crystal & case & method & remark & result \\
\hline
SiO2/Si(001) (model 2) & Si atom (bonded to 3 O at 1.61 to 1.63 Å and 1 Si at 2.33 Å; 3.1 Å from the defect's centre; 0.6 Å into the amorphous SiO2 from the interface) at a Si dangling bond (backed by three O) (charge 0; spin moment 1 μB; 2.6 Å into the amorphous SiO2 from the interface) in a stack & HSE06 ΔSCF & atoms' shifts narrowly missed their lab check; one small model of the interface; the mean of any spin-split line; the frozen core made Si's shifts 12% too large in test molecules; includes this model's interface dipole & ΔBE(Si 2p) vs. the interior mean of defect-free Si 2.48 eV \\
silicon & C_{Si}–Vac_{Si} pair, charge -2, atom: Si with 4 Si at 2.34 to 2.92 Å, 2.1 Å from the defect & PBEsol ΔSCF on r2SCAN geometries & such values missed their lab check; the ground state's spin is unsure; one k-point can split like atoms by about 0.3 eV; the frozen core may make Si's shifts 10 to 20% too large & change in silicon 2p binding energy from its perfect-crystal value -1.00 eV \\